With r²SCAN, we obtain for Rb10Cu2Cd3Sn3Sb2 (Cmcm) a G-modulus of 7 GPa and a Young's modulus of 17 GPa.